Calculated properties

compound  space group  system  theory  remark  result  experiment
Pd₅Au₃  C222, orthorhombic  -  DFT (r2SCAN)  the magnetic order is undecided  magnetic moment per atom 0.06 Bohr magnetons per atom  -
Zr₄GaP  P4/mcc, tetragonal  -  isotropic Eliashberg theory in r2SCAN  -  superconducting critical temperature Tc from the isotropic Eliashberg equations 0.0 K  -
anti-bixbyite Zn₃N₂  -  -  hybrid DFT (HSE06)  -  calculated bandgap energy 0.88 eV  Zn3N2 (Ia-3): optical gap = 1.52 eV (film, direct transition assumed, optical absorption)
Ag₂CdSiSeS₃  Cm, monoclinic  -  HSE06 with spin-orbit coupling  -  calculated bandgap energy 1.89 eV  -
Ag₂ZnSiTe₄  I4̄, tetragonal  -  derived from AMSET without the carriers' screening of phonons (r2SCAN's bands fitted to HSE06's, with spin-orbit coupling), and from the phonons' Boltzmann equation (r2SCAN)  -  maximum p-type thermoelectric figure of merit at 600 K (κL scaled from 300 K) 0.92  -
Sc₄S₃  Cmmm, orthorhombic  -  DFT (r2SCAN)  -  lowest principal value of ρe-ph at room temperature from r2SCAN with any correction for spin-orbit interaction 37.34 μΩ·cm  -
calcite-type FeBO₃  -  -  hybrid DFT (HSE06)  -  low-frequency dielectric constant 14.8  -
pyrochlore Lu₂V₂O₇  -  -  harmonic phonons (r2SCAN+U, with PBEsol+U's Born charges)  -  lowest ω_opt(Γ) (r2SCAN+U, < 0 if imaginary) 35 1/cm; highest zone-centre mode frequency from r²SCAN+U, neglecting LO–TO splitting 766 1/cm; r2SCAN+U frequency of the lowest cell-doubling zone-boundary phonon (imaginary modes listed as negative) 20 1/cm; largest imaginary phonon frequency (r2SCAN+U, reported as negative, 0 if none) 0 1/cm; maximum phonon frequency (r2SCAN+U) 788 1/cm; average vibrational frequency from r2SCAN with a Hubbard U correction 332 1/cm  -
Ni2In-type CaF₂  -  -  hybrid DFT (HSE06)  -  calculated bandgap energy 8.41 eV  CaF2 (Fm-3m): band gap = 11.8 eV (indirect)
SrHfP₂  I4̄2d, tetragonal  -  DFT (r2SCAN)  -  magnetic moment per atom 0.00 Bohr magnetons per atom  -
orthorhombic CaBi₂Ta₂O₉  -  -  phonons at Γ and the response to a field (r2SCAN)  -  ε_static as supplied to AMSET 60.0; effective polar phonon frequency in energy units 58 meV  -
Hf₃N  R3̄c, rhombohedral  -  r2SCAN, from the optical spectrum  -  intraband plasma frequency 3.00 eV  -
berthierite (FeSb₂S₄)  -  -  r2SCAN, with HSE06's ε∞  -  low-frequency dielectric constant 29.9  -
Ba₂Sc₂O₅  Ima2, orthorhombic  (110) surface plane  DFT (r2SCAN)  may be polar  E_surf 1.57 J/m2  -
wurtzite GaP  -  -  Boltzmann equation in r2SCAN  -  coherence fraction κC/(κP + κC) at room temperature from r2SCAN BTE calculations 0.00 %; κL anisotropy (max/min) at room temperature from the r²SCAN phonon BTE 1.07; lowest directional κL at room temperature (r2SCAN) 103.9 W/mK; average relative linewidth ⟨Γ/ω⟩ at room temperature from the r2SCAN phonon Boltzmann equation 0.60 %; directionally averaged lattice thermal conductivity κL at room temperature from the r2SCAN phonon BTE 108.74 W/mK  GaP (F-43m): thermal conductivity = 110 W/(m K) (300 K)
Mg₅In₂  Ibam, orthorhombic  -  DFT (r2SCAN)  -  shear modulus of elasticity 21 GPa; Young's modulus (Y) 55 GPa  -
La₅AuIn₂  Pbam, orthorhombic  -  DFT (r2SCAN)  -  atomic volume 32.1 Å³ per atom  -
Ta₅SeS  I4mm, tetragonal  spin-orbit: if heavy  the Boltzmann equation for a metal (on r2SCAN's electron-phonon coupling, with PBEsol's spin-orbit correction)  -  phonon-limited electrical resistivity at room temperature (r2SCAN, including any spin-orbit correction) 56.21 μΩ·cm; e-ph-limited resistivity at room temperature, minimised over current direction 41.72 μΩ·cm; maximum-to-minimum directional resistivity ratio 4.41; r2SCAN electron mean free path at room temperature, including any spin-orbit correction 4.0 nm; Drude relaxation time at room temperature (r2SCAN, with any spin-orbit correction) 7.9 fs; ρ(300 K) for 8 nm × 8 nm wire (r2SCAN, SOC-corrected where applicable) 56.1 μΩ·cm  -
ZrTe₄  P4/mcc, tetragonal  -  r2SCAN with spin-orbit coupling  -  r2SCAN energy distance from EF to the closest Weyl or Dirac node 0.50 eV; Δk of the Weyl points nearest EF (r²SCAN) 0.00 Å⁻¹  -
In₂Te₂Se  Cc, monoclinic  -  DFT (r2SCAN)  -  atomic volume 35.3 Å³ per atom  -
AgCdGaTe3  Cm  -  r2SCAN+rVV10  -  lattice thermal conductivity along the most conductive direction at room temperature (BTE, r2SCAN) 1.95 W/mK  -
ScNiIrSi3  I4/mmm  (114) surface, no spin  DFT (r2SCAN)  -  E_surf 1.44 J/m2  -
LiPdAl₂  Fm3̄m, cubic  -  DFT (r2SCAN)  -  bulk modulus B0 115 GPa  -
CuBe2  Fddd  -  DFT (r2SCAN)  -  calculated density 4.96 g/cm^3; energy relative to competing phases 126 meV atom⁻¹; crystal binding energy relative to isolated atoms 3.85 eV per atom; density of states at the Fermi energy 0.19 per eV per atom  -